DFT results

Q: What does DFT (r2SCAN) give for the N_O defect in a-In-Ga-Zn-O with a cation ratio of In:Ga:Zn = 2:1:2 (at an O site originally bonded to Ga at 1.94 Å, Zn at 1.98 Å, Zn at 1.99 Å, In at 2.22 Å) (remark: a learned potential made the glass; not checked against measurements, and a related check on crystals missed; one site in one model)?
A: The reaction energy for filling the oxygen vacancy with ½N₂ (charge state 0 → -1, Fermi level at the CBM, negative if favorable) is -0.07 eV and the reaction energy for filling the oxygen vacancy with ½N₂ (charge state +2 → -1, Fermi level at the CBM, negative if favorable) is 0.21 eV.

Q: What does HSE06 on r2SCAN geometries give for an O atom (bonded to 1 Ga and 2 Zn at 1.81 to 2.00 Å) in InGaZnO₄ with an amorphous structure (defect-free, quenched sample 7) (remark: such values missed their lab check; a learned potential made the glass)?
A: The ¹⁷O quadrupolar coupling constant C_Q is 4.48 MHz.

Task: estimate the optB88-vdW on rev-vdW-DF2 geometries result for an ordered monolayer of the carboxylic acid C12H24O2 (R-COOH → RCOO* + ½ H2, R = undecyl) on clean Ru(0001) (remark: not checked against measurements; a small difference, which magnifies errors).
Answer: reaction energy per additional molecule as coverage goes from 3.97 to 4.54 nm⁻² (negative if favourable) -3.6 eV and reaction energy per additional molecule as coverage goes from 4.54 to 5.29 nm⁻² (negative if favourable) -1.8 eV

Task: estimate the r2SCAN + T-matrix and Boltzmann transport result for calcium replacing germanium (Ca_Ge) in zinc-blende GeSi (ordered model, charge -2, Ca relaxed off the site, no free-carrier scattering, 1e20 defects/cm³, 300 K, relaxation-time approximation) (remark: this method missed its lab check on dopants that give free carriers; the real, disordered material conducts heat much less well; rough, as an atom is too loosely held to be harmonic).
Answer: frequency up to which the spectral thermal conductivity integrates to 50% of κ_lat 1.1 THz and phonon MFP Λ at κ_cum/κL = 50% 910 nm